Computed values

hybrid DFT (HSE06) run on BIn4NP4 (space group R3m), -1.2% uniaxial strain along [0001] finished: calculated band gap = 0.23 eV
PBEsol+D3(BJ) run on MgSn2ZnO4 (space group Imm2) finished: calculated band gap = 1.46 eV
evGW0@r²SCAN run on HgMg4Se2Te3 (space group R3m), -1.6% uniaxial strain along [11-20] finished: calculated band gap = 1.78 eV
LDA (VWN) run on Li2O6RuSc (space group Fm-3m) finished: calculated band gap = 0.00 eV
evGW0@PBEsol run on MgO6V2 (space group P-31m) finished: calculated band gap = 3.39 eV
LAK run on C2H4N2O2 (space group P21/c) finished: calculated band gap = 3.96 eV
hybrid DFT (HSE06) run on Ge2HgS4Sn (space group Cmmm) finished: calculated band gap = 0.00 eV
hybrid DFT (HSE06) run on S2SeTeZn4 (space group I-42m) finished: calculated band gap = 2.36 eV
DFT (r2SCAN) run on In3Te4 (space group R-3m) finished: calculated band gap = 0.00 eV
hybrid DFT (HSE06) run on Ca3N2 (space group P6_3/mmc) finished: calculated band gap = 1.58 eV [experiment: Ca3N2 (α, anti-bixbyite, Ia-3): band gap 1.55 eV]
hybrid DFT (HSE06) run on PSe5Zr4 (space group C2/m), +0.8% biaxial strain in the (001) plane finished: calculated band gap = 0.00 eV
DFT (r2SCAN) run on Au2CuIn (space group I4/mmm) finished: calculated band gap = 0.00 eV
hybrid DFT (HSE06) run on ScGeBiTe4, sheet, +0.75% biaxial strain in its plane finished: calculated band gap = 1.23 eV
PBEsol+DMFT run on Al3Co6Hf2Mo (space group P4/mmm), +2.4% biaxial strain in the (001) plane finished: calculated band gap = 0.00 eV
HISS+SOC run on AgBi6Co (space group R-3), on the lattice of CoAgSn6 finished: calculated band gap = 0.00 eV
rMS-RPBEl run on Ge2W (space group I4/mmm) finished: calculated band gap = 0.00 eV